{"compound": "ordered Hf0.5Ti0.5SSe", "space_group": "P3m1", "system": "nitrogen-for-sulfur substitution (site 2 of 4), substituted fraction x = 1/12", "method": "r²SCAN", "remark": "doubtful: it includes the strain energy of another functional's geometry", "energy of substitution [eV]": 1.18}
{"compound": "Ba2CaB2S6", "space_group": "C2/m", "system": "phosphorus-for-sulfur substitution (site 1 of 2), substituted fraction x = 1/18", "method": "SevenNet-l3i5 (machine-learned potential)", "energy of substitution [eV]": 1.87}
{"compound": "Mg2La", "space_group": "P63/mmc", "system": "lead-for-magnesium substitution (site 1 of 2), substituted fraction x = 1/24", "method": "r²SCAN-L", "remark": "doubtful: it includes the strain energy of another functional's geometry", "energy of substitution [eV]": -0.87}
{"compound": "HfMoN", "space_group": "P4/nmm", "system": "O substituting for N, 1 in 8", "method": "HSE06", "energy of substitution [eV]": -1.63}
{"compound": "ZnWO4", "space_group": "P2/c", "system": "As substituting for O (2-fold site), 1 in 16", "method": "HSE06", "remark": "doubtful: it relaxed to a cell whose proportions differ from the given one's by over 8%", "energy of substitution [eV]": 5.54}
{"compound": "δ-Al3Ni2", "space_group": "P-3m1", "system": "Sn substituting for Al (11-fold site), 1 in 18", "method": "PBEsol", "energy of substitution [eV]": 0.54}
{"compound": "Ba3NiO4", "space_group": "R-3c", "system": "chromium-for-nickel substitution, substituted fraction x = 1/4", "method": "WC", "remark": "doubtful: it includes the strain energy of another functional's geometry", "energy of substitution [eV]": -1.48}
{"compound": "KSn2I5", "space_group": "Fmmm", "system": "lead-for-tin substitution, substituted fraction x = 1/8", "method": "AM05", "energy of substitution [eV]": -0.46}